Computed values

| compound | symmetry | system | functional | remark | result |
|---|---|---|---|---|---|
| Sc6Co3RuNi2 | I4mm | - | PBEsol+SOC | - | D(E) averaged from about 0.4 eV below to about 0.4 eV above E_F 0.556 states/eV per atom; highest spin moment of any atom 0.521 μB; maximum absolute m_orb over all atomic sites 0.028 μB |
| Sc2ZrTiAg8 | I4/mmm | - | r²SCAN | - | D(E) averaged from about 0.4 eV below to about 0.4 eV above E_F 0.378 states/eV per atom; electron spin polarization in an energy window around E_F 9.32 %; Γ-point frequency of the computational cell's topmost phonon branch 235.1 cm^-1; highest spin moment of any atom 1.088 μB; mixing energy relative to ScTiAg4 and ScZrAg4 in the P4/mmm structure -8.098 meV per atom |
| ScHf5 | P-62m | - | HSE | - | lowest Γ-point phonon frequency excluding acoustic modes (imaginary reported as negative) 75.86 cm^-1 |
| TaAlF6 | Fm-3m | - | HSE | - | atomic volume 24.0 Å3/atom |
| SrAg2SiS4 | I222 | - | PET-OMat-S (machine-learned potential) | - | formation energy from the elements -0.87 eV atom⁻¹ |
| La3SnO | Pm-3m | -1.6% biaxial strain in the (001) plane | r²SCAN | - | crystal density 7.215 g cm⁻³; average nearest-neighbour interatomic distance 2.710 Å; minimum distance from La to its nearest neighbors 2.490 Å; first-shell La bond distance (max.) 2.559 Å; lattice strain Δd/d_0 of the (001) planes 1.133 % |
| K2Li2ZrSe4 | C2/m | - | GGA-PBEsol | without LO-TO splitting | highest phonon wavenumber at q = 0 (without LO–TO splitting) 421 cm^-1 |
| Ca4MgTe5 | Immm | +2% biaxial strain in the (001) plane, other dimensions held | HSE | - | theoretical minimum direct band gap 2.511 eV |
| Ga2Al2B3P7 | I-4m2 | - | GGA-PBEsol | - | atomic volume 16.2 Å3/atom |
| V2RuNiSn2 | I-42d | on the lattice of Ta2RuNiSn2 | MACE-MPA-0 (machine-learned potential) | without LO-TO splitting | highest phonon wavenumber at q = 0 (without LO–TO splitting) 230 cm^-1 |
| Nb2Mo4IrPt | Pmmm | - | rMS-RPBEl | - | D(E) averaged from about 0.2 eV below to about 0.2 eV above E_F 1.125 states/eV per atom |
| MgTl2SiTe4 | I-42m | -3% uniaxial strain along [100] | GGA-PBEsol | - | total energy per atom referenced to zero strain 2.508 meV per atom; σ_uniaxial (tensile > 0) -0.904 GPa |